InGa2AsSb2 (space group P3m1), -4.5% biaxial strain in the (10-10) plane
functional: r2SCAN meta-GGA
near-Fermi-level density of states (DOS, window half-width ≈ 0.2 eV): 0.053 states/eV per atom
strain-induced change in total energy: 41.33 meV/atom
mean in-plane stress σ<sub>∥</sub> (positive = tensile): -5.287 GPa

corundum-type V<sub>2</sub>O<sub>3</sub>, ε_[0001] = +1.6%, uniaxial
functional: SOGGA11
near-Fermi-level density of states (DOS, window half-width ≈ 0.2 eV): 0.603 states/eV per atom
spin polarization P close to the Fermi level: 52.95 %
largest single-site spin moment (m<sub>max</sub>): 1.058 μB
measured: unstrained V2O3 (R-3c): ordered moment = 1.2 μB (for V)

LuO<sub>2</sub> (space group P-1, no. 2), lattice parameters set to LaO<sub>2</sub> values
functional: r2SCAN+SOC
remark: doubtful: a control may not isolate what it is meant to, or may not be quite as described
near-Fermi-level density of states (DOS, window half-width ≈ 0.2 eV): 0.337 states/eV per atom

Ta<sub>3</sub>Ti<sub>2</sub>W (space group Cmmm, no. 65)
functional: HSE06 hybrid DFT
near-Fermi-level density of states (DOS, window half-width ≈ 0.2 eV): 0.920 states/eV per atom
VRH shear modulus G: 70.33 GPa
Young's modulus (Voigt–Reuss–Hill average): 186.8 GPa
ν<sub>VRH</sub>: 0.328
v<sub>L</sub> (polycrystal): 4.575 km s⁻¹
aggregate shear-wave velocity V<sub>S</sub>: 2.316 km s⁻¹

Ti3S2Te4 (space group P3m1), at 4 GPa
functional: HISS
near-Fermi-level density of states (DOS, window half-width ≈ 0.2 eV): 0.225 states/eV per atom

Sc<sub>2</sub>MoAl<sub>2</sub>Ga (space group C2/m, no. 12), [010]–[100] shear strain: +5.4%
functional: r2SCAN meta-GGA
near-Fermi-level density of states (DOS, window half-width ≈ 0.2 eV): 0.702 states/eV per atom
strain-induced change in total energy: 13.76 meV/atom
shearing stress (τ): 4.582 GPa

MnP-type PtGe, (001) plane strained biaxially by +3%
functional: mBEEF
near-Fermi-level density of states (DOS, window half-width ≈ 0.2 eV): 0.228 states/eV per atom
strain-induced change in total energy: 22.35 meV/atom
mean in-plane stress σ<sub>∥</sub> (positive = tensile): 6.342 GPa

orthorhombic PbPtO₄ (space group Cmmm), keeping the SnPtO₄ lattice
functional: mBEEF
near-Fermi-level density of states (DOS, window half-width ≈ 0.2 eV): 0.115 states/eV per atom

Mg2Zr2Ag (space group I4/mmm)
functional: r2SCAN+SOC
near-Fermi-level density of states (DOS, window half-width ≈ 0.2 eV): 0.585 states/eV per atom

Ta<sub>4</sub>CoSi (space group I422, no. 97)
functional: HSE06 hybrid DFT
near-Fermi-level density of states (DOS, window half-width ≈ 0.2 eV): 0.711 states/eV per atom

BaPtZn (space group P-6m2)
functional: DFT-LDA
near-Fermi-level density of states (DOS, window half-width ≈ 0.2 eV): 0.383 states/eV per atom
Fermi-surface average of v<sub>F</sub>: 5.075 10⁵ m/s

Ba<sub>3</sub>PtAu<sub>2</sub>P<sub>3</sub> (space group R32, no. 155)
functional: r2SCAN+rVV10
near-Fermi-level density of states (DOS, window half-width ≈ 0.2 eV): 0.163 states/eV per atom

BaAsF (space group Cmcm, no. 63), (001) in-plane biaxial strain of +2%, no out-of-plane cell relaxation
functional: DFT-LDA
remark: doubtful
near-Fermi-level density of states (DOS, window half-width ≈ 0.2 eV): 0.175 states/eV per atom

VTaNb (space group I4mm, no. 107)
functional: r2SCAN-L
near-Fermi-level density of states (DOS, window half-width ≈ 0.2 eV): 1.603 states/eV per atom
Fermi-surface average of v<sub>F</sub>: 3.773 10⁵ m/s

Rh2Al3 (space group P-3m1)
functional: r2SCAN meta-GGA
near-Fermi-level density of states (DOS, window half-width ≈ 0.2 eV): 0.551 states/eV per atom

MgAg6Al (space group P-6m2)
functional: MS0
near-Fermi-level density of states (DOS, window half-width ≈ 0.2 eV): 0.318 states/eV per atom

HfTiAg (space group P4/nmm, no. 129)
functional: vdW-DF-cx
near-Fermi-level density of states (DOS, window half-width ≈ 0.2 eV): 0.707 states/eV per atom

Mo<sub>2</sub>SnC (space group P-6m2, no. 187), lattice parameters set to Mo<sub>2</sub>GaC values
functional: r2SCAN meta-GGA
near-Fermi-level density of states (DOS, window half-width ≈ 0.2 eV): 0.708 states/eV per atom
Fermi-surface average of v<sub>F</sub>: 4.590 10⁵ m/s
ħω_p (directional average): 6.026 eV
Drude ħω_p (ab-plane component): 6.526 eV
intraband plasma frequency ω<sub>p</sub> (E ∥ c): 4.873 eV
orientation-averaged ρλ product: 7.259 10⁻¹⁶ Ω m²

SrCaIr<sub>2</sub>Fe<sub>2</sub>Sn<sub>4</sub> (space group C222, no. 21)
functional: optB86b-vdW
remark: not the ground state
near-Fermi-level density of states (DOS, window half-width ≈ 0.2 eV): 1.081 states/eV per atom
spin polarization P close to the Fermi level: -44.56 %
largest single-site spin moment (m<sub>max</sub>): 2.334 μB

Ta<sub>2</sub>AlC MAX phase (space group P6<sub>3</sub>/mmc, no. 194), (10-10) in-plane biaxial strain of +2.4%, no out-of-plane cell relaxation
functional: r2SCAN+SOC
near-Fermi-level density of states (DOS, window half-width ≈ 0.2 eV): 0.356 states/eV per atom
strain-induced change in total energy: 23.46 meV/atom
mean in-plane stress σ<sub>∥</sub> (positive = tensile): 10.38 GPa

Sc<sub>2</sub>HfS<sub>4</sub> (space group Cmmm, no. 65)
functional: DFT (PBEsol)
near-Fermi-level density of states (DOS, window half-width ≈ 0.2 eV): 0.407 states/eV per atom
VRH shear modulus G: 55.39 GPa
Young's modulus (Voigt–Reuss–Hill average): 135.5 GPa
ν<sub>VRH</sub>: 0.223
v<sub>L</sub> (polycrystal): 5.589 km s⁻¹
aggregate shear-wave velocity V<sub>S</sub>: 3.337 km s⁻¹

YHfInGa (space group F-43m)
functional: SOGGA
near-Fermi-level density of states (DOS, window half-width ≈ 0.2 eV): 0.963 states/eV per atom
Fermi-surface average of v<sub>F</sub>: 3.710 10⁵ m/s

LuScIn (space group P4/nmm, no. 129), lattice parameters set to LaScIn values
functional: r2SCAN+SOC
near-Fermi-level density of states (DOS, window half-width ≈ 0.2 eV): 1.317 states/eV per atom

B<sub>2</sub>Al<sub>2</sub>P<sub>3</sub>Sb (space group R3m, no. 160)
functional: r2SCAN meta-GGA
near-Fermi-level density of states (DOS, window half-width ≈ 0.2 eV): 0.214 states/eV per atom

Fe<sub>3</sub>CuNi<sub>2</sub>Ge<sub>2</sub> (space group Fmmm, no. 69)
functional: r2SCAN meta-GGA
near-Fermi-level density of states (DOS, window half-width ≈ 0.2 eV): 0.559 states/eV per atom
spin polarization P close to the Fermi level: -13.54 %
largest single-site spin moment (m<sub>max</sub>): 2.768 μB

L12 Ni<sub>3</sub>In, ε_[110] = -1%, uniaxial
functional: r2SCAN-L
near-Fermi-level density of states (DOS, window half-width ≈ 0.2 eV): 0.818 states/eV per atom
Fermi-surface average of v<sub>F</sub>: 2.688 10⁵ m/s
spin polarization P close to the Fermi level: -62.23 %
largest single-site spin moment (m<sub>max</sub>): 0.296 μB

Fe4Co5 (space group I4/mmm), on the lattice of Fe4Pd5
functional: HISS
remark: doubtful: it relaxed to a cell whose proportions differ from the given one's by over 8%
near-Fermi-level density of states (DOS, window half-width ≈ 0.2 eV): 0.175 states/eV per atom
spin polarization P close to the Fermi level: 29.49 %
largest single-site spin moment (m<sub>max</sub>): 3.430 μB

PtAg (space group P-6m2, no. 187)
functional: WC
near-Fermi-level density of states (DOS, window half-width ≈ 0.2 eV): 0.417 states/eV per atom
Fermi-surface average of v<sub>F</sub>: 8.425 10⁵ m/s

TiPt<sub>2</sub>Se<sub>5</sub>Te (space group Cm, no. 8)
functional: rVV10
near-Fermi-level density of states (DOS, window half-width ≈ 0.2 eV): 0.219 states/eV per atom

RhCoP (space group F-43m, no. 216)
functional: WC
near-Fermi-level density of states (DOS, window half-width ≈ 0.2 eV): 0.432 states/eV per atom
Fermi-surface average of v<sub>F</sub>: 6.184 10⁵ m/s

LaPd2As2 (space group I4/mmm), on the lattice of CaPd2As2
functional: DFT (PBEsol)
near-Fermi-level density of states (DOS, window half-width ≈ 0.2 eV): 0.312 states/eV per atom

Pt2B (space group P63/mmc)
functional: r2SCAN meta-GGA
near-Fermi-level density of states (DOS, window half-width ≈ 0.2 eV): 0.541 states/eV per atom